{"compound": "AuHf4N2Zn", "space_group": "P-6m2, hexagonal", "method": "r²SCAN", "volume-normalized absorption cross section of a small nanosphere in water (400–700 nm) [μm²/μm³]": 18, "volume-normalized absorption cross section of a small nanosphere in water (700–1350 nm) [μm²/μm³]": 5.1}
{"compound": "RhPdPt2", "space_group": "P4/mmm", "method": "r²SCAN", "volume-normalized absorption cross section of a small nanosphere in water (400–700 nm) [μm²/μm³]": 10, "volume-normalized absorption cross section of a small nanosphere in water (700–1350 nm) [μm²/μm³]": 2.0}
{"compound": "CoFe4Ta", "space_group": "F-43m, cubic", "method": "r²SCAN", "volume-normalized absorption cross section of a small nanosphere in water (400–700 nm) [μm²/μm³]": 13, "volume-normalized absorption cross section of a small nanosphere in water (700–1350 nm) [μm²/μm³]": 3.7}
{"compound": "Al3CuHf2Ir2Zr", "space_group": "Amm2, orthorhombic", "method": "r²SCAN", "volume-normalized absorption cross section of a small nanosphere in water (400–700 nm) [μm²/μm³]": 13, "volume-normalized absorption cross section of a small nanosphere in water (700–1350 nm) [μm²/μm³]": 3.6}
{"compound": "HgS", "space_group": "P4_2/mnm, tetragonal", "method": "r²SCAN+rVV10", "volume-normalized absorption cross section of a small nanosphere in water (400–700 nm) [μm²/μm³]": 7.0, "volume-normalized absorption cross section of a small nanosphere in water (700–1350 nm) [μm²/μm³]": 2.9}
{"compound": "Hf3Sn2Zr2", "space_group": "C2/m, monoclinic", "method": "r²SCAN", "volume-normalized absorption cross section of a small nanosphere in water (400–700 nm) [μm²/μm³]": 14, "volume-normalized absorption cross section of a small nanosphere in water (700–1350 nm) [μm²/μm³]": 4.9}
{"compound": "Al8LaPd4", "space_group": "I4/mmm, tetragonal", "method": "r²SCAN", "volume-normalized absorption cross section of a small nanosphere in water (400–700 nm) [μm²/μm³]": 16, "volume-normalized absorption cross section of a small nanosphere in water (700–1350 nm) [μm²/μm³]": 5.1}
{"compound": "IrRuY2Zn", "space_group": "Imm2, orthorhombic", "method": "r²SCAN", "volume-normalized absorption cross section of a small nanosphere in water (400–700 nm) [μm²/μm³]": 14, "volume-normalized absorption cross section of a small nanosphere in water (700–1350 nm) [μm²/μm³]": 5.4}
{"compound": "Ni2Rh2Si4Y3", "space_group": "Immm, orthorhombic", "method": "r²SCAN", "volume-normalized absorption cross section of a small nanosphere in water (400–700 nm) [μm²/μm³]": 21, "volume-normalized absorption cross section of a small nanosphere in water (700–1350 nm) [μm²/μm³]": 6.2}
{"compound": "Pd2AuSn4", "space_group": "C2/m", "method": "r²SCAN", "volume-normalized absorption cross section of a small nanosphere in water (400–700 nm) [μm²/μm³]": 14, "volume-normalized absorption cross section of a small nanosphere in water (700–1350 nm) [μm²/μm³]": 3.4}
{"compound": "Ir4Rh5", "space_group": "I4/mmm, tetragonal", "method": "r²SCAN", "volume-normalized absorption cross section of a small nanosphere in water (400–700 nm) [μm²/μm³]": 6.4, "volume-normalized absorption cross section of a small nanosphere in water (700–1350 nm) [μm²/μm³]": 1.6}
{"compound": "CuInPd4", "space_group": "C2/m, monoclinic", "method": "r²SCAN", "volume-normalized absorption cross section of a small nanosphere in water (400–700 nm) [μm²/μm³]": 22, "volume-normalized absorption cross section of a small nanosphere in water (700–1350 nm) [μm²/μm³]": 5.3}
{"compound": "Pd5Te6", "space_group": "C2/m, monoclinic", "method": "r²SCAN", "volume-normalized absorption cross section of a small nanosphere in water (400–700 nm) [μm²/μm³]": 33, "volume-normalized absorption cross section of a small nanosphere in water (700–1350 nm) [μm²/μm³]": 2.6}
{"compound": "CaLaAgSn", "space_group": "F-43m", "method": "r²SCAN", "volume-normalized absorption cross section of a small nanosphere in water (400–700 nm) [μm²/μm³]": 17, "volume-normalized absorption cross section of a small nanosphere in water (700–1350 nm) [μm²/μm³]": 6.6}
{"compound": "BaMg3Rh2", "space_group": "P6/mmm, hexagonal", "method": "r²SCAN", "volume-normalized absorption cross section of a small nanosphere in water (400–700 nm) [μm²/μm³]": 20, "volume-normalized absorption cross section of a small nanosphere in water (700–1350 nm) [μm²/μm³]": 8.0}
{"compound": "Pd3PtSi4Sr2", "space_group": "P-4m2, tetragonal", "method": "r²SCAN", "volume-normalized absorption cross section of a small nanosphere in water (400–700 nm) [μm²/μm³]": 37, "volume-normalized absorption cross section of a small nanosphere in water (700–1350 nm) [μm²/μm³]": 4.2}
{"compound": "Ag2RuY5", "space_group": "Pbam, orthorhombic", "method": "r²SCAN", "volume-normalized absorption cross section of a small nanosphere in water (400–700 nm) [μm²/μm³]": 19, "volume-normalized absorption cross section of a small nanosphere in water (700–1350 nm) [μm²/μm³]": 7.1}
{"compound": "Au2Nb3Ti3", "space_group": "R32, rhombohedral", "method": "r²SCAN", "volume-normalized absorption cross section of a small nanosphere in water (400–700 nm) [μm²/μm³]": 14, "volume-normalized absorption cross section of a small nanosphere in water (700–1350 nm) [μm²/μm³]": 2.9}
{"compound": "NbNiTa", "space_group": "Ima2, orthorhombic", "method": "r²SCAN", "volume-normalized absorption cross section of a small nanosphere in water (400–700 nm) [μm²/μm³]": 12, "volume-normalized absorption cross section of a small nanosphere in water (700–1350 nm) [μm²/μm³]": 3.6}
{"compound": "AuSn3", "space_group": "I-42m, tetragonal", "method": "r²SCAN", "volume-normalized absorption cross section of a small nanosphere in water (400–700 nm) [μm²/μm³]": 6.8, "volume-normalized absorption cross section of a small nanosphere in water (700–1350 nm) [μm²/μm³]": 1.7}
{"compound": "AgBa2Zn5", "space_group": "Cmcm, orthorhombic", "method": "r²SCAN", "volume-normalized absorption cross section of a small nanosphere in water (400–700 nm) [μm²/μm³]": 24, "volume-normalized absorption cross section of a small nanosphere in water (700–1350 nm) [μm²/μm³]": 4.0}
{"compound": "AlB4W", "space_group": "Immm, orthorhombic", "method": "r²SCAN", "volume-normalized absorption cross section of a small nanosphere in water (400–700 nm) [μm²/μm³]": 15, "volume-normalized absorption cross section of a small nanosphere in water (700–1350 nm) [μm²/μm³]": 7.6}
{"compound": "La8N3O5", "space_group": "R-3m, rhombohedral", "method": "r²SCAN", "volume-normalized absorption cross section of a small nanosphere in water (400–700 nm) [μm²/μm³]": 43, "volume-normalized absorption cross section of a small nanosphere in water (700–1350 nm) [μm²/μm³]": 6.2}
{"compound": "CuGa2La8", "space_group": "C2/m, monoclinic", "method": "r²SCAN", "volume-normalized absorption cross section of a small nanosphere in water (400–700 nm) [μm²/μm³]": 15, "volume-normalized absorption cross section of a small nanosphere in water (700–1350 nm) [μm²/μm³]": 3.8}
{"compound": "Al2Pt2Ti", "space_group": "Pmmn, orthorhombic", "method": "r²SCAN", "volume-normalized absorption cross section of a small nanosphere in water (400–700 nm) [μm²/μm³]": 15, "volume-normalized absorption cross section of a small nanosphere in water (700–1350 nm) [μm²/μm³]": 5.8}
{"compound": "Ca2In3Ir2Mg", "space_group": "Cm, monoclinic", "method": "r²SCAN", "volume-normalized absorption cross section of a small nanosphere in water (400–700 nm) [μm²/μm³]": 20, "volume-normalized absorption cross section of a small nanosphere in water (700–1350 nm) [μm²/μm³]": 6.4}
{"compound": "AgPd3Zr8", "space_group": "P4/mmm, tetragonal", "method": "r²SCAN", "volume-normalized absorption cross section of a small nanosphere in water (400–700 nm) [μm²/μm³]": 14, "volume-normalized absorption cross section of a small nanosphere in water (700–1350 nm) [μm²/μm³]": 3.9}
{"compound": "RhTa3Zr2", "space_group": "P6_3/mmc, hexagonal", "method": "r²SCAN", "volume-normalized absorption cross section of a small nanosphere in water (400–700 nm) [μm²/μm³]": 14, "volume-normalized absorption cross section of a small nanosphere in water (700–1350 nm) [μm²/μm³]": 3.5}
{"compound": "Mn4Ir2GaSi", "space_group": "P-4m2", "method": "r²SCAN", "volume-normalized absorption cross section of a small nanosphere in water (400–700 nm) [μm²/μm³]": 9.9, "volume-normalized absorption cross section of a small nanosphere in water (700–1350 nm) [μm²/μm³]": 3.6}
{"compound": "Au2Er2In", "space_group": "P4/mbm, tetragonal", "method": "r²SCAN", "volume-normalized absorption cross section of a small nanosphere in water (400–700 nm) [μm²/μm³]": 21, "volume-normalized absorption cross section of a small nanosphere in water (700–1350 nm) [μm²/μm³]": 4.2}
{"compound": "Sc4PdInAl2", "space_group": "R-3m", "method": "r²SCAN", "volume-normalized absorption cross section of a small nanosphere in water (400–700 nm) [μm²/μm³]": 17, "volume-normalized absorption cross section of a small nanosphere in water (700–1350 nm) [μm²/μm³]": 6.1}
{"compound": "Au3Ba2In", "space_group": "Fmmm, orthorhombic", "method": "r²SCAN", "volume-normalized absorption cross section of a small nanosphere in water (400–700 nm) [μm²/μm³]": 36, "volume-normalized absorption cross section of a small nanosphere in water (700–1350 nm) [μm²/μm³]": 8.9}